{"compound": "BaSr2AlO4F", "space_group": "I4/mcm", "system": "(112) surface, ending in half a plane of Ba2Sr2O2 over 2 O, from the bulk band edges", "method": "r2SCAN", "EA [eV]": -2.30}
{"compound": "(010) Nd2NCl3 surface", "space_group": "Pbcn", "system": "outermost layer 0.5 Cl (out of NCl), subsurface Nd, Cl, NCl0.5 (out of NCl) and Cl, from the bulk band edges", "method": "r2SCAN", "remark": "4f levels left out", "EA [eV]": 2.41}
{"compound": "(310) quadruple perovskite CaCu3Mn4O12 surface", "space_group": "Im-3", "system": "outermost layer Cu (out of Cu2Mn2), subsurface 3 O, from the bulk band edges", "method": "HSE06", "EA [eV]": 5.10}
{"compound": "(011) BaLaAuTe2S surface", "space_group": "Cmcm", "system": "outermost layer Au, subsurface Te, from the bulk band edges", "method": "HSE06", "EA [eV]": 4.01}
{"compound": "Fe2O2(TeO3)", "space_group": "P21/c", "system": "(10-1) face, outermost layer O, subsurface O and Fe, from the bulk band edges", "method": "r2SCAN+U", "EA [eV]": 4.36}
{"compound": "(21-34) La3MoO6 surface", "space_group": "R-3", "system": "outermost layer LaO, subsurface LaO and O, from the bulk band edges", "method": "r2SCAN+U", "EA [eV]": 0.32}
{"compound": "K4Ti3S14", "space_group": "C2/c", "system": "(11-1) surface, ending in K over S, from the bulk band edges", "method": "r2SCAN", "EA [eV]": 2.47}
{"compound": "Zn3BeTe4", "space_group": "I-42m", "system": "(110) surface, ending in Te over 2 Zn, from the bulk band edges", "method": "HSE06", "EA [eV]": 2.81}
{"compound": "SrCuO2(O2)", "space_group": "P-1", "system": "(001) face, outermost layer O, subsurface O and SrO, from the bulk band edges", "method": "HSE06", "EA [eV]": 3.50}
{"compound": "(01-11) Ba5Nb4O15 surface", "space_group": "P-3m1", "system": "outermost layer BaO, subsurface Ba, from the bulk band edges", "method": "HSE06", "EA [eV]": 0.88}
{"compound": "(110) AgGaSeS surface", "space_group": "Cc", "system": "outermost layer S, subsurface Ga, from the bulk band edges", "method": "HSE06", "EA [eV]": 4.64}
{"compound": "Na2NbO2(AsO4)", "space_group": "C2/c", "system": "(001) surface, ending in half a plane of O over O, NaOAs, Nb, 2 O, O, 2 Na, O, 2 O, Nb, NaOAs, O, 2 O and O, from the bulk band edges", "method": "HSE06", "EA [eV]": 3.73}